{"formula": "ordered In0.8Ga0.2As", "sg": "R3m, no. 160", "case": "at 4 GPa", "xc": "r2SCAN+rVV10", "theoretical lowest direct band-gap energy E_dir [eV]": 0.270, "measured": "In0.8Ga0.2As (alloy, F-43m): band gap = 0.51 eV (film, 300 K, direct; epitaxial single crystal on (100) GaAs, n = 1e17-1e18 cm-3, electroreflectance)"}
{"formula": "Mg3Cd5O8", "sg": "P3m1", "xc": "PBEsol", "remark": "doubtful: the gap is so narrow that the bands may be crossed or inverted", "theoretical lowest direct band-gap energy E_dir [eV]": 0.139}